DFT results

formula & symmetry & theory & mean first-shell distance at the Pb site [Å] \\
\hline
Pb$_{5}$C$_{2}$Ge$_{3}$ & Cm & DFT-r2SCAN & 2.369 \\
Ge$_{5}$Pb$_{3}$C$_{6}$ & Cm & DFT-r2SCAN & 2.747 \\
InPbI2Br & Cm & DFT-r2SCAN & 3.138 \\
Sr$_{2}$Pb$_{4}$Sb$_{3}$As & Cm & DFT-PBEsol & 3.225 \\